DFT results

Compound, Space group, Case, Functional, Remark, Result
the gas-phase reaction NbCp(CO)4 → NbCp(CO)3 + CO, -, -, CCSD(T)//PBE0-D3(BJ), not checked against measurements; a ground state's spin is unsure, molar enthalpy of reaction at 298 K 188.7 kJ mol⁻¹
Al3Ni5, Cmmm, "Ni vacancy (VNi), mmm site, 2 equivalent positions per conventional cell, b axis longer than a", PBEsol + dilute-defect thermodynamics, the same calculation in r2SCAN missed its lab check on diffusion in compounds, "apparent activation energy of defect formation at 300 °C in the perfectly stoichiometric compound 1.42 eV; E_f^eff (300 °C, 0.2 at.% excess Al) 1.26 eV; E_f^eff (300 °C, 0.2 at.% excess Ni) 1.58 eV"
lone indium adatom on suspended monolayer 1H-TaS2 with a tantalum monovacancy, -, "adsorption minimum, periodically repeated 47-atom sheet", rev-vdW-DF2, -, vacuum level on the atom's side minus Fermi level 5.36 eV
Si vacancy near the SiO2/Si(001) interface (model 3), -, "depth 4.8 Å in Si (interface 2), site coordinated by 4 Si", HSE, one site in one model; shallow levels aren't counted; a nearby site is lower; a lower state of another sort isn't counted; the defect moves or rebonds away from this site, "q(EF = E_VBM), Si 1 e; thermodynamically stable charge state for EF at the Si CBM -1 e"
the gas-phase dissociative ionization e⁻ + MgI(NH2) → Mg(NH2)⁺ + I + 2 e⁻, -, -, PBE0-D3(BJ)//ωB97X-D3(BJ), not checked against measurements, "Eth (thermochemical, 0 K) 10.65 eV"
gaseous AlBr2Cl, -, 10 Pa in 100 Pa N2, unimolecular rate theory on ωB97M(2)//PBE0-D3(BJ), the same calculation in ωB97M-V missed its lab check on main-group rates, log10 of an upper bound on the total one-step unimolecular decomposition rate in s⁻¹ at 100 °C -42.9; log10 of an upper bound on the total one-step unimolecular decomposition rate in s⁻¹ at 200 °C -31.2; log10 of an upper bound on the total one-step unimolecular decomposition rate in s⁻¹ at 300 °C -23.6; log10 of an upper bound on the total one-step unimolecular decomposition rate in s⁻¹ at 400 °C -18.3
a-InGaZnO (In:Ga:Zn = 2:1:1), -, O vacancy holding one H (charge 0; with one electron trapped on metals), HSE06 on r2SCAN geometries, not checked against measurements; a learned potential made the glass; such forms are almost never the stable ones; some sites may ionize in a larger cell; some sites ionize in HSE06, "square root of the second central moment of the full In, Ga and H EPR hyperfine pattern (mean over 4 sites) 136.7 mT; SD of the complete ESR hyperfine pattern from In, Ga and H (minimum of 4 sites) 45.0 mT; maximum standard deviation of the full EPR spectrum due to In, Ga and H hyperfine coupling among 4 sites 271.2 mT; 1σ spread among 4 sites in the standard deviation of the whole electron spin resonance pattern due to indium, gallium and hydrogen hyperfine splittings 95.6 mT"
gas-phase dissociative electron attachment e⁻ + BMe2(SMe) → BMe(SMe) + CH3⁻, -, -, r2SCAN-D4//ωB97X-D3(BJ), not checked against measurements, "Eth (thermochemical, 0 K) 4.09 eV"
F occupying the oxygen site in a-InGaZnO4, -, "Fermi level at the conduction band edge, reference states ½F2 and ½O2, oxygen site with original nearest neighbors Zn (1.97 Å) and In (2.06, 2.20, 2.21 Å)", HSE, "a learned potential made the glass; not checked against measurements; one site in one model; the ion has left its site, so it's more like an interstitial near a neutral vacancy", formation energy of the defect in the -1 charge state -0.42 eV
β-Si3N4, -, "Ti interstitial defect (Ti_{i}), charge +1, spin 3/2, about S6 symmetry, nucleus: Ti with 6 N at 2.43 Å, part of the defect and with the most spin", DD-PBE0 on HSE06 geometries, "transition-metal guests' couplings missed their lab check; much of the isotropic part may be the PAW potential's error; the orbital term is left out, and may be large", ⁴⁷Ti isotropic hyperfine coupling constant 6.78 MHz
amorphous InGa3Zn2O8 with an amorphous HfO2 overlayer, -, Ga atom (bonded to 5 O at 1.89 to 2.03 Å; 2.1 Å from the defect's centre; 2.5 Å into the amorphous InGa3Zn2O8 from the interface) at an O vacancy (charge 0; 2.5 Å into the amorphous InGa3Zn2O8 from the interface) in a stack, HSE06 ΔSCF, atoms' shifts narrowly missed their lab check; one small model of the interface, "ΔBE (Ga 2p, same atom, with defect minus without) 0.26 eV"
diamond cubic Si, Fd-3m, "N on Si's site next to interstitial O, in its lowest form at each charge", HSE, -, "(0/-1) charge transition level above the VBM at -1.5% hydrostatic volume change 0.923 eV; (0/-1) charge transition level above the VBM at +1.5% hydrostatic volume change 0.980 eV; (0/-1) charge transition level above the VBM at -1% strain under uniaxial stress along [110], most favorable defect orientation 0.852 eV; (0/-1) charge transition level above the VBM at +1% strain under uniaxial stress along [110], most favorable defect orientation 0.912 eV"
the reaction SiH2N(CH3)2* → SiHN(CH3)2* + H* on Si-terminated NbSi2(10-12), -, -, harmonic transition-state theory on rev-vdW-DF2, this method missed its lab check on barriers, "decadic logarithm of the forward rate coefficient in s⁻¹ at 200 °C 10.5; decadic logarithm of the forward rate coefficient in s⁻¹ at 300 °C 11.0; decadic logarithm of the forward rate coefficient in s⁻¹ at 400 °C 11.3; log10 of the reverse rate constant in s⁻¹ at 300 °C, per site at unit coverages 9.1"
bare (0001) surface of α-Al2O3, -, "Hf atom (bonded to 4 I, and to 3 O of the surface) of intact adsorbed HfI4, 0.73 nm⁻² coverage", PBEsol ΔSCF on r2SCAN+rVV10 geometries, "its lab check passed, but had no case like this; its calibration, in a metal, may not carry over; at best metastable, as a reacted form is lower; less sure for a transition metal in a compound", "Hf 4f7/2 BE (vs. E_vac of the adsorbate-free surface, one-point calibration to experiment) 22.06 eV"
bare Cu(111) surface, -, "Cl atom (in Cl3MoO; bonded to Mo, and to 2 Cu of the surface) of the adsorbed product of the step MoOCl4 → MoOCl3* + Cl*, 1.14 nm⁻² coverage", r2SCAN+rVV10, may be in another magnetic state; the product may have lower forms, bonded Cl–Mo distance 2.50 Å; distance from Cl to the nearest surface Cu atom 2.41 Å; max. Cl-Cu bond length (adsorbate-substrate) 2.58 Å; vertical offset Δz from the highest non-H atom of the pre-adsorption surface 2.2 Å
gaseous GeH3I, -, name: iodogermane, CCSD(T)//ωB97X-D3(BJ), not checked against measurements, ionization energy (adiabatic) 9.30 eV; EA (adiabatic) 0.62 eV
SiH3I* → SiH3* + I* on Ni/Si-terminated NiSi(111), -, -, RPBE//rev-vdW-DF2, the saddle is mainly another motion than the bond's breaking, transition-state energy referenced to the vapour-phase reactant 0.48 eV
Zr at the Σ3 (112)[1-10] symmetric tilt grain boundary of bcc Mo, -, Γ = 1/0.73 atoms/nm², GGA-PBEsol, only its sign in r2SCAN was checked against measurements, "Rice-Wang embrittlement energy per solute atom, signed negative for embrittlers and positive for cohesion enhancers, solute at its lowest-energy site on either fracture surface -0.99 eV"
wurtzite GaN, P63mc, "Re dopant on a Ga site (ReGa), spin magnetic moments of 2 and 1 μB in charge states +2 and +1, respectively", r2SCAN + one-dimensional multiphonon theory with HSE06 coupling, "other routes probably dominate; such values missed their lab check badly, and real capture can be far faster", "direct multiphonon hole capture cross-section at room temperature, charge state +1 1.8e-23 cm²"
cleavage of the Si–Ge bond by aqueous F⁻ in the Si(GeH3)3-GeH3 cluster model of SiGe, -, "1 M etchant, 3 more waters treated explicitly, associative channel", ωB97M-V/SMD//B3LYP-D4, this method missed its lab check; ωB97M-V's barriers for Ge and SiGe are far above those from measured etch rates, largest free energy barrier at 25 °C measured from the reactants or any preceding minimum 104.7 kJ mol⁻¹; log10 of the Eyring rate constant per bond (s⁻¹) at 25 °C and 1 M etchant -5.5; log_10 of the per-bond second-order Eyring rate constant (M⁻¹ s⁻¹) at 25 °C in the dilute limit -5.5
"aqueous SiH2(GeH3)-GeH3 + HF reaction (Si–Ge cleavage, SiGe cluster model)", -, "1 M etchant, 3 more waters treated explicitly, associative channel", ωB97M-V/SMD//B3LYP-D4, this method missed its lab check; ωB97M-V's barriers for Ge and SiGe are far above those from measured etch rates, "gas-phase electronic energy component of the Gibbs free energy of activation at 25 °C 126.8 kJ mol⁻¹; solvation part of ΔG_act (continuum model, T = 25 °C) -80.9 kJ mol⁻¹; zero-point component ΔE_ZPE of the Gibbs activation energy at 25 °C 1.4 kJ mol⁻¹; thermal enthalpy correction to ΔG‡ (excluding ZPE) at 25 °C 3.7 kJ mol⁻¹; entropic component of the activation free energy (−TΔS, 25 °C) 40.2 kJ mol⁻¹"
zinc-blende GaP, F-43m, "vacancy of P, charge 0, spin 1/2, about Cs symmetry, nucleus: P with 4 Ga at 2.35 to 2.38 Å, 4.57 Å from the atom with the most spin, mean of 2 alike", PBEsol on HSE06 geometries, this charge is never the stable one, atomic spin population (Voronoi partitioning) 0.041 electrons
dissociative attachment process e + AsF2Br → Br⁻ + AsF2 in the gas phase, -, -, CCSD(T)//ωB97X-D3(BJ), not checked against measurements, "Eth (thermochemical, 0 K) -0.44 eV"
gas-phase dissociative electron attachment e⁻ + i-C3F7OCH3 → CH3OCFCF3 + CF3⁻, -, parent molecule: heptafluoroisopropyl methyl ether, B2GP-PLYP-D3(BJ)//ωB97X-D3(BJ), not checked against measurements, "Eth (thermochemical, 0 K) 1.96 eV"